DFT-PBEsol run on copper (Cu) in Fm-3m, No. 225, palladium as a solute on the (100) face, Pd incorporated in the step-edge row by replacing one Cu, Pd–Pd spacing 7.6 Å along the step, steps running along [011] between 11.4 Å terraces on non-reconstructed vicinal (9 -1 1) finished: height h above the ideal (unrelaxed) step edge = 0.05 Å, lateral distance from the unrelaxed step edge (positive towards the lower terrace) = -0.06 Å, closest Pd-Cu contact = 2.53 Å
DFT-PBEsol run on cobalt (Co) in Fm-3m, No. 225, copper as a solute on the (111) face, substitutional Cu in the topmost Co layer at the base of a close-packed step (type B, triangular microfacet), Cu–Cu spacing 7.3 Å along the step, unreconstructed vicinal (332) with 11.3 Å terraces finished: height h above the ideal (unrelaxed) step edge = -1.95 Å, lateral distance from the unrelaxed step edge (positive towards the lower terrace) = 0.77 Å, closest Cu-Co contact = 2.41 Å